DFT results

Crystal; Case; Method; Remark; Result
reaction Ru(EtCp)2* → Ru(cyclo[C(CHCH3)CHCHCHCH])(EtCp)* + H* on Ru(0001) precovered with 5.0 O per nm²; A = 1.59 nm²; harmonic transition-state theory on optB88-vdW//rev-vdW-DF2; "the same calculation in rev-vdW-DF2 missed its lab check on clean surfaces' barriers; the barrier may be too high, as the path starts above the reactants' lowest state; may be too fast, as any rise to the separated fragments isn't counted"; "log10 of the forward rate constant in s⁻¹ at 200 °C 5.2; log10 of the forward rate constant in s⁻¹ at 300 °C 6.5; log10 of the forward rate constant in s⁻¹ at 400 °C 7.5"
elementary step MoOCl₃* + * → MoCl₃* + O* on Mo(110); -; harmonic transition-state theory on optB88-vdW//rev-vdW-DF2; "the same calculation in rev-vdW-DF2 missed its lab check on barriers; it probably has a faster way to split; further bonds break past the saddle"; "log10 of the forward rate constant in s⁻¹ at 200 °C 7.0; log10 of the forward rate constant in s⁻¹ at 300 °C 8.0; log10 of the forward rate constant in s⁻¹ at 400 °C 8.7; log10 of the site-normalized backward rate constant in s⁻¹ at unit coverages, 300 °C 8.6; log10 of the reactive sticking probability at 300 °C 0.0"